Computed values

Calculations on orthorhombic GeO (P212121, No. 19) with the study of doping limits (r2SCAN, against HSE06's band edges) yield an n-type doping limit below the conduction band minimum of 0.26 eV. With the study of doping limits (r2SCAN, against HSE06's band edges), we obtain for orthorhombic CuGeAsS (Pca21, No. 29) an n-type doping limit below the conduction band minimum of 0.21 eV. With the study of doping limits (r2SCAN, against HSE06's band edges), we obtain for trigonal Sr3Ga3Ge2TaO14 (P321, No. 150) an n-type doping limit below the conduction band minimum of 1.19 eV and a p-type pinning energy relative to the VBM of 2.05 eV. With the study of doping limits (r2SCAN+rVV10, against HSE06's band edges), we obtain for orthorhombic GeS (Pnma, No. 62) an n-type doping limit below the conduction band minimum of 0.51 eV. With the study of doping limits (r2SCAN+rVV10, against HSE06's band edges), we obtain for triclinic CsCdZn3Ga3Al2Te3Se9 (P1, No. 1) an n-type doping limit below the conduction band minimum of 0.96 eV, a p-type pinning energy relative to the VBM of 0.97 eV and a lower of the two doping limits, each measured into the gap from its band edge of 0.96 eV. Calculations on ScSbSe3 (R3m) with the study of doping limits (r2SCAN+rVV10, against HSE06's band edges) yield an n-type doping limit below the conduction band minimum of 0.88 eV and a p-type pinning energy relative to the VBM of -0.52 eV. With the study of doping limits (r2SCAN, against HSE06's band edges), we obtain for Ba2Ti3O8 (Pmmn) an n-type doping limit below the conduction band minimum of -0.38 eV.